r²SCAN run on Ta4Si3N8 [P6_3/mmc] finished: bulk modulus K = 309 GPa
r²SCAN run on In4Ga2O9 [Cmcm] finished: bulk modulus K = 186 GPa
r2SCAN+rVV10 run on HgSn2Ge12As2 [P-3m1] finished: bulk modulus K = 57 GPa
r²SCAN run on CaZnWO5 [C2/m] finished: bulk modulus K = 48 GPa
r²SCAN run on BaHf6N8 [P-31m] finished: bulk modulus K = 112 GPa
r2SCAN+U run on Mg2VO3 [Immm] finished: bulk modulus K = 173 GPa
r²SCAN run on Mg4RuO5 [C2/m] finished: bulk modulus K = 182 GPa
r²SCAN run on Ni2GeSi3 [R3m] finished: bulk modulus K = 151 GPa
r²SCAN run on Nb3Co2Au3 [P2/m] finished: bulk modulus K = 170 GPa
r2SCAN+rVV10 run on Cu2Bi4Te [R-3m] finished: bulk modulus K = 44 GPa
r²SCAN run on In2Ge2S5 [Pna2_1] finished: bulk modulus K = 25 GPa
r2SCAN+rVV10 run on InTaO2 [P6_3/mmc] finished: bulk modulus K = 125 GPa
r2SCAN+rVV10 run on HgCd3In8Se16 [P-4] finished: bulk modulus K = 34 GPa
r²SCAN run on LaPt4Hg [Cmmm] finished: bulk modulus K = 156 GPa
r²SCAN run on Sr2IrTaO6 [P21/c] finished: bulk modulus K = 192 GPa
r2SCAN+rVV10 run on SrIn2Se2 [R-3m] finished: bulk modulus K = 38 GPa
r2SCAN+D4 run on Ga2SbSe [P-3m1] finished: bulk modulus K = 36 GPa
r2SCAN+U run on Fe3Al2Si3O12 [Cc] finished: bulk modulus K = 179 GPa [observed: Fe3Al2Si3O12 (garnet, Ia-3d): bulk modulus 169 GPa (adiabatic)]
r2SCAN+rVV10 run on Li2Ni12As7 [P-6] finished: bulk modulus K = 146 GPa
r²SCAN run on Heusler Ru2TiGa [Fm-3m] finished: bulk modulus K = 232 GPa
r²SCAN run on Pd5AuSn2 [P4/mmm] finished: bulk modulus K = 161 GPa
r²SCAN run on In2(CN2)3 [P-31m] finished: bulk modulus K = 67 GPa
r2SCAN+rVV10 run on InGa3(BO3)4 [C2/c] finished: bulk modulus K = 203 GPa
r²SCAN run on Be2GeCN4 [I-4] finished: bulk modulus K = 256 GPa
r2SCAN+rVV10 run on HfSnS3 [Pnma] finished: bulk modulus K = 33 GPa
r²SCAN run on Hf3SnO7 [Pca21] finished: bulk modulus K = 88 GPa
r2SCAN+rVV10 run on Al4Ge9SiO26 [P-1] finished: bulk modulus K = 260 GPa
r2SCAN+U run on LiMnP3O9 [P212121] finished: bulk modulus K = 79 GPa
r²SCAN run on Na4Al3Ge3O12(OH) sodalite [R3c] finished: bulk modulus K = 54 GPa
r²SCAN run on Li2Sc3Zr5N9 [Pm] finished: bulk modulus K = 186 GPa
r2SCAN+rVV10 run on CsDyCdS3 [Cmcm] finished: bulk modulus K = 32 GPa
r²SCAN run on Li5AlO4 [Pbca] finished: bulk modulus K = 89 GPa